{"compound": "gaseous AsMe2(tBu)⁺", "system": "doublet, cation of: (tert-butyl)dimethylarsine", "method": "ωB97X-D3(BJ)", "minimum As–C distance between central atom and ligand [angstrom]": 1.914, "largest As–C separation between centre and ligand [angstrom]": 1.960, "θ_min(C–As–C) [degrees]": 109, "largest ∠C–As–C [degrees]": 113}